DFT results

a-HfO₂ slab with 6.7 surface OH per nm², reaction O-H* + Hf(MeCp)2Me(OMe) → O-Hf(MeCp)2(OMe)* + CH4 (Hf(MeCp)2Me(OMe) = methoxo(methyl)bis(methylcyclopentadienyl)hafnium) at a full inhibitor layer of ethanol (bound by EtOH + OH* → C2H5O* + H2O; 5.9 per nm²), supercell area 1.19 nm², p_gas = 10 Pa
functional: transition-state theory on r2SCAN+rVV10
remark: not checked against measurements; a higher saddle may lie on the way; a surface atom is drawn up, over an unknown barrier; an unconfirmed saddle; one patch of a glass that a learned potential made; with estimated vibrations
log10 of the net rate per site in s⁻¹, ignoring competing reactions (150 °C): -35.1
log10 of the net rate per site in s⁻¹, ignoring competing reactions (250 °C): -29.3
log10 of the net rate per site in s⁻¹, ignoring competing reactions (350 °C): -25.4